crystal  space group  functional  (ρλ)_max (worst transport axis) [×10⁻¹⁶ Ω m²]
CaRu2P2  I4/mmm  DFT-r2SCAN  21.8
tetragonal CaCoGa  P4/nmm, #129  DFT-r2SCAN  114